Computed values

Compound, Space group, System, Method, Remark, Result
rhombohedral Sb2Te3, -, lithium atom occupying an antimony lattice site, DD-RSH-CAM, -, "shortest Li–Te bond length, q = -2 2.89 angstrom; distance of the Li atom from the lattice site, charge -2 0.04 angstrom"
monoclinic HfO2, P21/c, "Nb on Hf's site next to interstitial F, in its lowest form at each charge", DD-r²SCAN, not checked against measurements, (0/-1) defect level above the top of the valence band 4.32 eV; linear pressure coefficient of ε(0/-1) − E_VBM 19 meV/GPa; rate of change with pressure of EC − ET for the (0/-1) level -11 meV/GPa
amorphous-phase SrTiO3, -, "reaction Ti-O + H2 → Ti-H + H-O of one molecule with one Ti-O bond, one representative bond, r = 1.99 Å, attacked atom Ti (neighbors O ×5), leaving atom O (neighbors Ti ×2, Sr ×2, angles to the bond 86°/97°/101°)", r²SCAN+rVV10, "a learned potential made the glass; other bonds change too; reducing the cations instead may be far more favourable; rough, as the saddle's unstable mode wasn't resolved", ΔZPE‡ relative to the separated gas molecule and glass host 0.16 eV
parallel-stacked MoSi2N4 bilayer on the sliding path from AbBcBbA BcCaCcB to AbBcBbA CaAbAaC stacking, -, "layers pressed together at 1 GPa, registry given from bottom to top, anions as capital letters", r²SCAN+rVV10, not checked against measurements, lattice parameter fixed to that of the isolated monolayer 2.891 angstrom; change in the electrostatic potential offset (upper vacuum plateau minus lower) -318.7 mV; 2D ferroelectric polarization (half the magnitude of the out-of-plane dipole change per area on switching) 1.411 pC/m; sliding activation barrier Ea 16.02 meV per unit cell; area-normalised energy barrier to interlayer sliding 2.214 meV Å⁻²; critical shear stress for interlayer sliding 665 MPa